compound & symmetry & method & mixing enthalpy with respect to Pmc21 ZrTiO$_4$ and Pmc21 HfTiO$_4$ [meV/atom] \\
\hline
HfZrTi2O8 & Pm & WC & 0.057 \\